crystal  system  functional  remark  result
amorphous SiO2 with 4.1 OH per nm²  reaction Ru(chd)(CO)3 → Ru(chd)(CO)2* + CO (Ru(chd)(CO)3 = tricarbonyl(1,3-cyclohexadiene)ruthenium) at a full inhibitor layer of acetic acid (bound by AcOH + OH* → C2H3O2* + H2O; 3.4 per nm²), 1.45 nm² cell, gas at 10 Pa  transition-state theory on optB88-vdW//r2SCAN+rVV10  not checked against measurements; one patch of a glass that a learned potential made; the slab has a lower form; with estimated vibrations  lg(r_net / s⁻¹) per site, competing pathways excluded, T = 150 °C -9.1; lg(r_net / s⁻¹) per site, competing pathways excluded, T = 250 °C -7.4; lg(r_net / s⁻¹) per site, competing pathways excluded, T = 350 °C -6.2
amorphous HfO2 with 6.7 OH per nm²  reaction O-H* + HfCp(NMe2)3 → O-Hf(C5H5)(NMe2)2* + HNMe2 (HfCp(NMe2)3 = (cyclopentadienyl)tris(dimethylamido)hafnium) at a full inhibitor layer of pivalic acid (bound by tBuCOOH + OH* → C5H9O2* + H2O; 3.3 per nm²), 1.19 nm² cell, gas at 10 Pa  transition-state theory on r2SCAN+rVV10  not checked against measurements; a surface atom is drawn up, over an unknown barrier; an unconfirmed saddle; one patch of a glass that a learned potential made; with estimated vibrations  lg(r_net / s⁻¹) per site, competing pathways excluded, T = 150 °C -31.8; lg(r_net / s⁻¹) per site, competing pathways excluded, T = 250 °C -27.1; lg(r_net / s⁻¹) per site, competing pathways excluded, T = 350 °C -23.9
amorphous Si3N4 surface with 4.3 NH2 nm⁻² and 4.3 NH nm⁻²  reaction N-H* + CoCp(CO)2 → N-Co(CO)2* + CpH (CoCp(CO)2 = dicarbonyl(cyclopentadienyl)cobalt), 1.16 nm² cell, gas at 10 Pa  transition-state theory on rev-vdW-DF2//r2SCAN+rVV10  this method missed its lab check on sticking probabilities; its edge-sharing tetrahedra may be unusually reactive; one patch of a glass that a learned potential made; the slab has a lower form; with estimated vibrations  lg(r_net / s⁻¹) per site, competing pathways excluded, T = 150 °C -15.1; lg(r_net / s⁻¹) per site, competing pathways excluded, T = 250 °C -12.7; lg(r_net / s⁻¹) per site, competing pathways excluded, T = 350 °C -11.0; lg(r_net / s⁻¹) per site, competing pathways excluded, T = 450 °C -9.8
bare W(110)  reaction [S]* + Mo(NMe2)4 → NMe2* + [S]Mo(NMe2)3* (Mo(NMe2)4 = tetrakis(dimethylamido)molybdenum) at a full inhibitor layer of butanethiol (bound by BuSH → C4H9* + S* + ½ H2; 2.7 per nm²), 1.48 nm² cell, gas at 10 Pa  transition-state theory on rev-vdW-DF2//r2SCAN+rVV10  not checked against measurements; from a constrained structure, not a true saddle; the product can fall back, so it assumes a further step that takes 1 s; the top may be a constrained point on the way into the layer; with estimated vibrations  lg(r_net / s⁻¹) per site, competing pathways excluded, T = 150 °C -11.3; lg(r_net / s⁻¹) per site, competing pathways excluded, T = 250 °C -12.6; lg(r_net / s⁻¹) per site, competing pathways excluded, T = 350 °C -13.4
bare Ru(0001)  reaction Ru(tmm)(CO)3 → Ru(tmm)(CO)2* + CO* (Ru(tmm)(CO)3 = tricarbonyl(trimethylenemethane)ruthenium) at a full inhibitor layer of butylamine (bound by BuNH2 → C4H10N* + ½ H2; 2.5 per nm²), less one molecule per cell,, 1.57 nm² cell, gas at 10 Pa  transition-state theory on optB88-vdW//r2SCAN+rVV10  not checked against measurements; the product can fall back, so it assumes a further step that takes 1 s; with estimated vibrations  lg(r_net / s⁻¹) per site, competing pathways excluded, T = 150 °C 2.4; lg(r_net / s⁻¹) per site, competing pathways excluded, T = 250 °C 1.9; lg(r_net / s⁻¹) per site, competing pathways excluded, T = 350 °C 1.6
a-Al2O3 (7.2 OH/nm²)  reaction MeSH → SMe* + H* (by S-H scission; MeSH = methanethiol), 1.11 nm² cell, gas at 10 Pa  transition-state theory on r2SCAN+rVV10  this method missed its lab check on sticking probabilities; one patch of a glass that a learned potential made; the product can fall back, so it assumes a further step that takes 1 s; the slab has a lower form; with estimated vibrations  lg(r_net / s⁻¹) per site, competing pathways excluded, T = 150 °C -8.7; lg(r_net / s⁻¹) per site, competing pathways excluded, T = 250 °C -9.4; lg(r_net / s⁻¹) per site, competing pathways excluded, T = 350 °C -9.8; lg(r_net / s⁻¹) per site, competing pathways excluded, T = 450 °C -10.1